- the reactant complex of the gas-phase ligand exchange WH(O)2Cl + BH3 → WH2(O)2 + BH2Cl, singlet: PBE0-D3(BJ)//ωB97X-D3(BJ) (remark: not checked against measurements) ΔH(298 K) relative to separated reactants -150.7 kJ/mol
- the reactant complex of the gas-phase ligand exchange Rh(Me-amd)(CO)2 + Al(CH3)3 → Rh(CH3)(CO)2 + Al(Me-amd)(CH3)2, singlet; Me-amd: N,N'-dimethylacetamidinate: PW6B95-D3(BJ)//ωB97X-D3(BJ) (remark: not checked against measurements) ΔH(298 K) relative to separated reactants -98.0 kJ/mol
- the product complex of the gas-phase ligand exchange PtH2(CH3)Cp + AlH3 → PtH3Cp + AlH2(CH3), singlet: PW6B95-D3(BJ)//ωB97X-D3(BJ) (remark: not checked against measurements) ΔH(298 K) relative to separated reactants -120.6 kJ/mol
- reactant complex of the gas-phase reaction Hf(CH3O)3Cp + SiH(OSiH3)3 → HfH(CH3O)2Cp + Si(OCH3)(OSiH3)3, singlet; second reactant: a molecular model of a hydride; surface modeled: silica: PW6B95-D3(BJ)//ωB97X-D3(BJ) (remark: not checked against measurements) ΔH(298 K) relative to separated reactants -64.8 kJ/mol
- reactant complex of the gas-phase abstraction Ru(cymene)(tmm) + CH3 → Ru(cyclo[C(CH(CH2)(CH3))CHCHC(CH3)CHCH])(tmm) + CH4, doublet; cymene: p-cymene, tmm: trimethylenemethane: PW6B95-D3(BJ)//ωB97X-D3(BJ) (remark: not checked against measurements) ΔH(298 K) relative to separated reactants -4.3 kJ/mol
- gas-phase reactant complex of RuOF4 + (CH3)3CNH2 -> RuO((CH3)3CNH)F3 + HF (protolysis), singlet: PBE0-D3(BJ)//ωB97X-D3(BJ) (remark: not checked against measurements) ΔH(298 K) relative to separated reactants -113.1 kJ/mol
- product complex of the gas-phase abstraction Ni(tmeda)Cl2 + Cl → Ni(CH3N(CH3)CH2CHN(CH3)CH3)Cl2 + HCl, doublet; tmeda: tetramethylethylenediamine: PBE0-D3(BJ)//ωB97X-D3(BJ) (remark: not checked against measurements; spin-contaminated) ΔH(298 K) relative to separated reactants -115.4 kJ/mol
- product complex of the gas-phase abstraction Mo((CH3)3CN)2Cl2 + H → Mo((CH3)3CN)2Cl + HCl, doublet: PW6B95-D3(BJ)//ωB97X-D3(BJ) (remark: not checked against measurements) ΔH(298 K) relative to separated reactants -50.8 kJ/mol
- reactant-side complex (gas-phase insertion, RhCl3 + SiHCl → Rh(SiHCl2)Cl2), singlet: r2SCAN-D4//ωB97X-D3(BJ) (remark: not checked against measurements; a ground state's spin is unsure) ΔH(298 K) relative to separated reactants -119.3 kJ/mol
- the reactant complex of the gas-phase ligand exchange Rh(Me-amd)(CO)2 + AlCl3 → RhCl(CO)2 + Al(Me-amd)Cl2, singlet; Me-amd: N,N'-dimethylacetamidinate: ωB97M-V//ωB97X-D3(BJ) (remark: not checked against measurements) ΔH(298 K) relative to separated reactants -179.2 kJ/mol
- reactant complex of the gas-phase abstraction Ir(cod)Cp + CH3 → Ir(cyclo[CH2CH2CHCHCH2CHCHCH])Cp + CH4, doublet; cod: 1,5-cyclooctadiene: PW6B95-D3(BJ)//ωB97X-D3(BJ) (remark: not checked against measurements) ΔH(298 K) relative to separated reactants -7.3 kJ/mol
- reactant complex of the gas-phase ligand exchange Cu(dmap)2 + AlCl3 → Cu(dmap)Cl + Al(dmap)Cl2, doublet; dmap: 1-dimethylamino-2-propoxide: ωB97M-V//ωB97X-D3(BJ) (remark: not checked against measurements) ΔH(298 K) relative to separated reactants -252.6 kJ/mol